Simulation summary

## gaseous Sn(NEtMe)2, name: bis(ethylmethylamido)tin
ωB97M-V//ωB97X-D3(BJ) results
remark: not checked against measurements
ionization energy without geometry relaxation: 7.48 eV
adiabatic ionization potential: 6.99 eV
VEA: 0.10 eV
EA_ad: 0.46 eV
anion vertical electron detachment energy (VEDE): 0.73 eV

## unsupported ultrathin film of rutile-phase GeO2 (P42/mnm) consisting of 4 cation planes parallel to (110), 2×1 supercell, 2 × (NH substituted for O) per 36 Å² cell on each surface
PBEsol on r²SCAN+rVV10 geometries results
remark: not checked against measurements
specific surface energy (mean of both faces, relative to the crystal and free NH3 and H2O at 0 K): 1.08 J m⁻²
energy relative to the bulk rutile (P42/mnm) phase and free NH3 and H2O at 0 K: 302.3 meV per cation
reaction energy relative to the bare film per O replaced by NH, with NH3 consumed and H2O released (negative if favorable): 0.093 eV

## In2O3 (Ia-3) with Hf on 3.12% of the In sites (9.5×10²⁰ cm⁻³), periodic array of neutral dopants, site beside 6 O, at the undoped r2SCAN lattice, site symmetry 2, no spin-orbit coupling
TASK on r²SCAN geometries results
remark: not checked against measurements; another form is close in energy, and other methods may prefer it
Fermi level position above the CBM: 1.083 eV

## the gas-phase dissociative ionization e⁻ + GeOBr2 → GeOBr + Br⁺ + 2 e⁻
r²SCAN-D4//ωB97X-D3(BJ) results
remark: not checked against measurements
thermodynamic energy threshold E_thr at 0 K: 14.53 eV

## dissociative electron attachment to gas-phase Zn(allyl) yielding allyl⁻ and Zn
r²SCAN-D4//ωB97X-D3(BJ) results
remark: not checked against measurements
thermodynamic energy threshold E_thr at 0 K: -0.23 eV

## CH3CH2OH(ads) → CH3CHOH(ads) + H(ads) on Ru(0001) at a PhEt precoverage of 1.3 nm⁻², 1.59 nm² cell, PhEt: ethylbenzene
harmonic transition-state theory on r²SCAN+rVV10//rev-vdW-DF2 results
remark: the same calculation in rev-vdW-DF2 missed its lab check on clean surfaces' barriers
log₁₀ of the forward rate constant kf (s⁻¹) at 200 °C: 5.8
log₁₀ of the forward rate constant kf (s⁻¹) at 300 °C: 7.0
log₁₀ of the forward rate constant kf (s⁻¹) at 400 °C: 7.9
log10(k_rev/s⁻¹) at 300 °C, per site at unit coverages: 4.8

## amorphous Ga2O3, O atom (neighbours Ga at 1.82 Å (which has 4 O), Ga at 1.84 Å (4 O), Ga at 2.04 Å (4 O); 2.53 Å from the defect) at an O vacancy holding two H (charge 0; as two H on metals; the missing O was bonded to 3 Ga; nearest metals Ga at 1.8 Å, Ga at 1.8 Å, Ga at 2.5 Å, Ga at 3.1 Å and Ga at 3.5 Å)
LAK on r²SCAN geometries results
remark: such values missed their lab check; a learned potential made the glass
C_Q(¹⁷O): 5.08 MHz
EFG asymmetry parameter η: 0.78

## zinc-blende GaAs, erbium dopant on a gallium site (Er_Ga), 1 × 10²⁰ neutral defects per cubic centimeter
PBEsol (partly with r²SCAN force constants) + T-matrix and Boltzmann transport results
remark: the same calculation in r2SCAN missed its lab check; from a small supercell, whose images affect the defect strongly
phonon thermal conductivity at 300 K with the defect's mass mismatch but unchanged force constants: 24.3 W/(m·K)
κL (300 K, defect IFC perturbation only): 18.7 W/(m·K)

## GaAs (F-43m) with a substitutional carbon concentration of 1.4×10²¹ cm⁻³ (6.25% of the arsenic sublattice), non-SOC calculation, ordered array of neutral impurities, host at its undoped r2SCAN lattice constants
LAK on r²SCAN geometries results
remark: not checked against measurements
zone-folding-corrected Fermi velocity ratio vF(doped)/vF(undoped band): 0.96
band-unfolding weight on the Fermi surface: 93 %
C-projected weight of the band at EF: 2.4 %
pre-doping band weight on the replaced atom at EF: 4.4 %

## SiO2/4H-SiC(11-20) interface with one nearby C atom replaced by Si, 0.3 Å into the 4H-SiC from interface 2, at a site bonded to 1 O + 3 Si
TASK results
remark: one site in one model; one charge is only metastable; includes a wider rearrangement of the stack; its depth differs with its charge; the same calculation in HSE06 missed its lab check
defect level (0/-1) above EV of 4H-SiC: 3.91 eV

## a single Ru adatom at a close-packed step of fcc Co(100)
r²SCAN+rVV10 results
remark: this method missed its lab check on barriers; the adatom is metastable, as it's lower once it enters or rearranges the surface
upper-terrace diffusion barrier (hopping): 0.770 eV
ledge diffusion barrier, hopping at the foot of the step: 0.311 eV
downhill hopping barrier across the step, from the upper edge: 1.225 eV
Schwoebel barrier for hopping over the step edge (descent saddle less terrace saddle): 0.447 eV
downhill exchange barrier at the step, from the upper edge: 0.661 eV
Ehrlich–Schwoebel barrier for exchange (step-descent saddle energy minus terrace saddle energy): -0.117 eV

## the reaction C2H5* → C2H4* + H* on Si-terminated C54-TiSi2(111)
optB88-vdW//rev-vdW-DF2 results
remark: not checked against measurements
reaction energy with each species adsorbed separately: 0.43 eV

## Pt(CH2)(CH3)(CO)2 + H2 abstraction channel of the gas-phase H + Pt(CH3)2(CO)2 reaction
transition-state theory with Eckart tunneling on CCSD(T)//ωB97X-D3(BJ) results
remark: not checked against measurements; its basis overbinds saddles with such heavy atoms, so the barrier is probably too low
log10 rate constant (cm3 molecule-1 s-1, 100 °C, high-P limit): -14.6
log10 rate constant (cm3 molecule-1 s-1, 200 °C, high-P limit): -13.9
log10 rate constant (cm3 molecule-1 s-1, 300 °C, high-P limit): -13.3
log10 rate constant (cm3 molecule-1 s-1, 400 °C, high-P limit): -12.9

## HfO2 (P42/nmc), H on O's site
DD-RSH-CAM results
shortest H–O bond length, q = +3: 0.96 angstrom
magnitude of the H displacement from its lattice site for defect charge +3: 2.00 angstrom
shortest H–Hf bond length, q = +1: 2.06 angstrom
magnitude of the H displacement from its lattice site for defect charge +1: 0.19 angstrom

## LaCl3(10-10), top La atom (originally bonded to 8 Cl) carrying 1 acac (the surface has 1 Cl fewer), 1.96 nm² cell
r²SCAN+rVV10 results
Bader partial charge on the lanthanum atom: 2.17 e
overall QTAIM (Bader) charge of the ligands: -0.64 e
outward relaxation of the La atom: 0.12 angstrom
minimum La-surface bond length: 2.92 angstrom
remaining back-bond count of the La atom to the surface: 7

## Al_Hf in an amorphous-HfO2 stack between W(110) electrodes carrying 6.2×10¹⁴ additional O per cm², within the amorphous HfO2 layer, d = 3.1 Å from the electrode's outermost plane, interface 1, 7 O neighbours, 8.8×10¹³ cm^-2
DFT-HSE06 results
remark: one site in one model
Bader charge transfer from defect to electrode, in electrons gained by the electrode: -0.38
QTAIM atomic charge of Al: 2.58 e